First-principles data

Compound; Space group; Theory; Enthalpy of formation [eV per atom]
SrAl2Cl8; I41/acd; r2SCAN+rVV10; -2.1
K2YbMgAs2; P-4m2; r2SCAN+rVV10; -0.9